Calculated properties

- CrNbPt6 (space group P4/mmm, #123), Fe substitutional on Cr (Fe_{Cr}), sublattice concentration 1/4: HSE06 hybrid DFT density of electronic states g(E) within roughly 0.4 eV on either side of the Fermi level 0.352 states/eV per atom, DOS spin polarization near E_F 0.45 %, net spin magnetisation per cell 17.17 Bohr magnetons, maximum atom-resolved spin moment 3.922 Bohr magnetons
- CoLa2Ru3 (space group R-3m, #166), Ba substitutional on La (Ba_{La}), sublattice concentration 1/8: r2SCAN meta-GGA substitutional energy 1.91 eV
- Pt2SSe2Te (space group P21, #4), two-dimensional (2D) nanosheet, 4 ML: r2SCAN meta-GGA CBM effective mass 0.77 m0
- La4InCl5 (space group C2/m), neutral La vacancy (next to 4 Cl and 2 In), 30-atom cell, from the pure elements: TM (remark: doubtful: it includes the strain energy of another functional's geometry) formation energy E_f 1.42 eV
- Cu2MgMnS4 (100) (space group I-42m, #121), 13.3 Å thick: DFT-LDA (remark: doubtful: it includes the strain energy of another functional's geometry) surface energy γ 0.97 J/m²
- wurtzite-derived zinc silicon nitride, vanadium substitutional on Si, sublattice concentration 1/8: GGA-PBEsol substitutional energy 1.97 eV
- C6MoSi5 (space group P3m1, #156): HSE06 hybrid DFT density of electronic states g(E) within roughly 0.4 eV on either side of the Fermi level 0.109 states/eV per atom
- Ca4SnP (space group P4/mmm), (101) surface, 16.4 Å film: r2SCAN+SOC density of electronic states g(E) within roughly 0.2 eV on either side of the Fermi level 0.372 states/eV per atom
- Mo3S4Te4W (space group P-6m2, #187), neutral vacancy on the Mo sublattice (V_{Mo}) (next to 6 Te), calculated in a cell of 48 atoms: DFT-LDA net spin magnetisation per cell 0.002 Bohr magnetons, maximum atom-resolved spin moment 0.000 Bohr magnetons
- Pd3Sn2S2 (space group I213), Bi substituting for Sn, 1 in 8: DFT-LDA density of electronic states g(E) within roughly 0.4 eV on either side of the Fermi level 0.333 states/eV per atom
- ZrPd2Cu (space group I4/mmm): PET-MAD-S 1.6 (machine-learned potential) single-crystal elastic constant C44 68.51 GPa, Poisson's ratio (Hill) 0.331, v_L (polycrystal) 4.772 km/s, v_t (polycrystal) 2.398 km/s, Debye temperature derived from elastic moduli 321.7 K
- Ni5GeSi (space group P4/mmm), Sn substituting for Ge, 1 in 4: HSE06 hybrid DFT substitutional energy 0.34 eV